Calculated properties

At the RPBE//rev-vdW-DF2 level, the reaction CH3* → CH2* + H* on Si-terminated tetragonal MoSi2(112) precovered with 6.5 CH3 per nm² (supercell area of 1.24 nm²) (remark: the surface itself rearranges; the layer rearranges into a higher form than its reference, and a lower one may exist; the layer has a lower arrangement that the search missed; may include a further rebuilding of the surface) shows an energy barrier for the surface reaction from the adsorbed initial state of 0.60 eV.
At the optB88-vdW//rev-vdW-DF2 level, the reaction Rh(acac)(cod)* → Rh(acac)* + cod* on Rh(111) precovered with 10.2 H per nm² (1.57 nm² cell, acac: acetylacetonate, cod: 1,5-cyclooctadiene) (remark: the same calculation in rev-vdW-DF2 missed its lab check on clean surfaces' barriers; only an estimate, as no saddle converged) shows an energy barrier for the surface reaction from the adsorbed initial state of 1.68 eV and an apparent activation barrier, referenced to the gas-phase reactant of -0.74 eV.
At the optB88-vdW//rev-vdW-DF2 level, the reaction CoCp(CO)2* → CoCp(CO)* + CO* on Co/Si-terminated CoSi2(110) (remark: the same calculation in rev-vdW-DF2 missed its lab check; it probably has a faster way to split) shows an energy barrier for the surface reaction from the adsorbed initial state of 0.33 eV and an apparent activation barrier, referenced to the gas-phase reactant of -1.49 eV.
According to optB88-vdW//rev-vdW-DF2, the loss of one H atom from adsorbed CH3OH to the Ir(111) surface, leaving CH3O* and H*, at a PF3 precoverage of 2.9 per nm² (supercell area of 1.03 nm²) (remark: the same calculation in rev-vdW-DF2 missed its lab check on clean surfaces' barriers) has an energy barrier for the surface reaction from the adsorbed initial state of 0.84 eV, an activation energy of the reverse reaction from the separately adsorbed products of 0.62 eV and a ΔETS relative to the clean surface (gas-phase reference for both) of 0.02 eV.
At the RPBE//rev-vdW-DF2 level, the reaction SiHCl3* → SiCl3* + H* on Si-terminated NbSi2(10-12) precovered with 16.3 F per nm² (1.53 nm² cell) (remark: the surface itself rearranges; the layer has a lower arrangement that the search missed; the barrier may be too high, as the path starts above the reactants' lowest state; the layer rearranges into a higher form than its reference, and a lower one may exist; may include a further rebuilding of the surface; the reactant is unbound in this method, so this means little) shows an energy barrier for the surface reaction from the adsorbed initial state of 4.74 eV.
According to rev-vdW-DF2, the surface reaction Al(CH2CHCH2)(C2H5)2_ads → Al(C2H5)2_ads + CH2CHCH2_ads on NiAl(100), Al termination (remark: this method missed its lab check) has an energy barrier for the surface reaction from the adsorbed initial state of 0.07 eV and an apparent activation barrier, referenced to the gas-phase reactant of -2.71 eV.
According to optB88-vdW//rev-vdW-DF2, the loss of one I atom from adsorbed CH3CH2I to the Mo(110) surface, leaving C2H5* and I*, at a CO precoverage of 10.7 per nm² (supercell area of 1.12 nm²) (remark: the same calculation in rev-vdW-DF2 missed its lab check on clean surfaces' barriers) has an energy barrier for the surface reaction from the adsorbed initial state of 0.99 eV, an activation energy of the reverse reaction from the separately adsorbed products of 1.58 eV, an apparent activation barrier, referenced to the gas-phase reactant of 0.64 eV and a ΔETS relative to the clean surface (gas-phase reference for both) of 1.78 eV.
According to optB88-vdW//rev-vdW-DF2, the loss of one H atom from adsorbed CH3OH to the Ru(10-15) surface, leaving CH2OH* and H*, at a CO precoverage of 8.9 per nm² (supercell area of 1.35 nm²) (remark: the same calculation in rev-vdW-DF2 missed its lab check on clean surfaces' barriers; the barrier may be too high, as the path starts above the reactants' lowest state; the layer rearranges into a higher form than its reference, and a lower one may exist; the search may have missed a lower arrangement of the layer) has an energy barrier for the surface reaction from the adsorbed initial state of 0.92 eV, an activation energy of the reverse reaction from the separately adsorbed products of 0.47 eV and a ΔETS relative to the clean surface (gas-phase reference for both) of 0.49 eV.
According to RPBE//rev-vdW-DF2, the elementary step Cu(dmap)2* → Cu(CH3N(CH3)CH2CH(CH2)O)(dmap)* + H* over Al-terminated θ-phase CuAl2(001) carrying 2.7 CH3CH(CH2)CH3 nm⁻² (1.83 nm² cell, dmap: 1-dimethylamino-2-propoxide) (remark: the surface itself rearranges; the layer rearranges into a higher form than its reference, and a lower one may exist; the search may have missed a lower arrangement of the layer) has an energy barrier for the surface reaction from the adsorbed initial state of 1.74 eV.
At the RPBE//rev-vdW-DF2 level, the decomposition of adsorbed SiOC(CH3)(CHC(CH3)(O)) to adsorbed acetylacetonate and adsorbed atomic silicon on the (111) surface of platinum (acac: acetylacetonate) shows an energy barrier for the surface reaction from the adsorbed initial state of 0.67 eV.
According to r2SCAN+rVV10//rev-vdW-DF2, the loss of one H atom from adsorbed C2H4 to the Hf/N-terminated HfN(100) surface, leaving CH2CH* and H* (remark: the same calculation in rev-vdW-DF2 missed its lab check) has an energy barrier for the surface reaction from the adsorbed initial state of 1.06 eV and an apparent activation barrier, referenced to the gas-phase reactant of -0.40 eV.
According to RPBE//rev-vdW-DF2, the reaction Al(N(CH3)2)3Cl* → Al(N(CH3)2)2Cl* + N(CH3)2* on Al/Cu-terminated η2-CuAl(001) (axes b < c < a) (remark: DFT didn't follow the whole path) has an energy barrier for the surface reaction from the adsorbed initial state of 0.73 eV.
According to optB88-vdW//rev-vdW-DF2, the reaction Al(MeCp)I2* → Al(MeCp)I* + I* on Al-terminated D023-ZrAl3(110) (remark: the same calculation in rev-vdW-DF2 missed its lab check) has an energy barrier for the surface reaction from the adsorbed initial state of 0.10 eV and an apparent activation barrier, referenced to the gas-phase reactant of -2.41 eV.
According to RPBE//rev-vdW-DF2, the splitting of surface-bound PH into adsorbed hydrogen and phosphorus atoms on Al/Ru-terminated RuAl(110) has an energy barrier for the surface reaction from the adsorbed initial state of 0.37 eV.
At the rev-vdW-DF2 level, cyclo[C(CH3)CH2CH2CH2CH](ads) → cyclo[C(CH3)CH2CH2CHCH](ads) + H(ads) on Si-terminated HfSi(210) (axis convention b < c < a) (remark: this method missed its lab check) shows an energy barrier for the surface reaction from the adsorbed initial state of 0.90 eV and an apparent activation barrier, referenced to the gas-phase reactant of -0.04 eV.
At the RPBE//rev-vdW-DF2 level, the reaction Co(Me-amd)2* → Co(CH3NC(CH3)NCH2)(Me-amd)* + H* on Co/Si-terminated CoSi(100) precovered with 10.2 H per nm² (1.56 nm² cell, Me-amd: N,N'-dimethylacetamidinate) (remark: the barrier may be far too high, as the path may not begin at the reactant's lowest pose) shows an energy barrier for the surface reaction from the adsorbed initial state of 2.19 eV.
According to RPBE//rev-vdW-DF2, the reaction Ni(CH2CHCH2)2* → Ni(CH2CHCH2)* + CH2CHCH2* on Si-terminated NiSi2(111) precovered with 5.2 I per nm² (1.15 nm² cell) (remark: the reactant is unbound in this method, so this means little) has an energy barrier for the surface reaction from the adsorbed initial state of 0.07 eV.
According to RPBE//rev-vdW-DF2, splitting of Pt(CO)* into Pt* and CO* on Si-terminated PtSi(011), indexed with b < a < c, precovered by 15.8 Si per square nanometre (supercell area of 1.58 nm²) (remark: the surface itself rearranges; the search may have missed a lower arrangement of the layer) has an energy barrier for the surface reaction from the adsorbed initial state of 1.54 eV and an activation energy of the reverse reaction from the separately adsorbed products of 0.56 eV.
According to r2SCAN+rVV10//rev-vdW-DF2, the reaction Ti(CH3CH(CH3)O)4* → Ti(CH3CH(CH3)O)3(CH3C(CH3)O)* + H* on Si-terminated C54-TiSi2(111) precovered with 7.7 CH3 per nm² (supercell area of 1.82 nm²) (remark: the same calculation in rev-vdW-DF2 missed its lab check on clean surfaces' barriers; the surface itself rearranges; an adsorbed state may be short-lived; a lower path may have been missed) has an energy barrier for the surface reaction from the adsorbed initial state of 2.17 eV.
At the RPBE//rev-vdW-DF2 level, the reaction Co(CH3CH(CH2)NC(CH3)NCH(CH3)CH3)(iPr-amd)* → Co(iPr-amd)* + CH3CH(CH2)NC(CH3)NCH(CH3)CH3* on Co(0001) (iPr-amd: N,N'-diisopropylacetamidinate) (remark: the barrier may be far too high, as the path may not begin at the reactant's lowest pose; the top lies below the separated reactants or products) shows an energy barrier for the surface reaction from the adsorbed initial state of -0.33 eV.